First-principles data

Formula & Symmetry & Case & Method & Remark & Distance from W to C (the 2 nearest C among the neighbors of W and of its starting site) [Å] & Stretching force constant between W and C (the 2 nearest C among the neighbors of W and of its starting site) [eV/Å²] & Distance from W to Si (the nearest Si among the neighbors of W and of its starting site) [Å] & Stretching force constant between W and Si (the nearest Si among the neighbors of W and of its starting site) [eV/Å²] & Distance from W to Si (the 2nd to 3rd nearest Si among the neighbors of W and of its starting site) [Å] & Stretching force constant between W and Si (the 2nd to 3rd nearest Si among the neighbors of W and of its starting site) [eV/Å²] \\
\hline
4H-SiC & P63mc & W on C's site, 4H polytype, hexagonal (h) C site, charge +3, 1 unpaired electron, W relaxed off the site, like an interstitial beside a vacancy & HSE06 & from a small supercell, whose images affect the defect strongly & 2.16 & 12.0 & 2.23 & 20.5 & 2.35 & 12.9 \\